Calculated properties

Task: estimate the v2-sregTM result for VMn$_2$Al$_5$ (I4/mmm, tetragonal).
Answer: density of states within about 0.2 eV of the Fermi level 0.390 states/eV per atom, spin polarisation near the Fermi level -36.41 % and largest spin moment on one atom 2.209 μB